Calculated properties

rearranged form of bare monoclinic HfO2(001), then modified (added HCl: 5.7 per nm²), recoil ejection of HfCl from the surface, single trajectory, 15.44 eV kick to the whole HfCl group along the outward normal (5 Hf-O and 1 Hf-Cl surface bonds, Hf 2.21 Å below the topmost atom), 1.06 nm² surface cell at 0 K
functional: r²SCAN molecular dynamics
remark: may be off, as the trajectory didn't conserve energy well
gain in potential energy (at 162.95 fs): 10.07 eV
gain in potential energy (at 220.01 fs): 10.09 eV
gain in potential energy (at 279.72 fs): 10.25 eV
gain in potential energy (at 339.57 fs): 10.15 eV

Si(100)-(2×1) surface with all dimers doubly occupied by Cl (one per dimer atom), one impact of a neutral 50 eV Ar atom, incident at 30° from the normal, on a line that passes 1.19 Å from Cl 1.9 Å above the top and 1.03 Å from Si 1.2 Å below the top, slab at 0 K, depths below the host's highest atom, negative above it
functional: r²SCAN molecular dynamics
remark: one trajectory, not a mean
gain in potential energy (at 23.1 fs): 9.16 eV
gain in potential energy (at 28.3 fs): 5.23 eV
gain in potential energy (at 60.5 fs): 16.50 eV
gain in potential energy (at 132.5 fs): 32.19 eV
gain in potential energy (at 211.2 fs): 28.19 eV
gain in potential energy (at 298 fs): 24.25 eV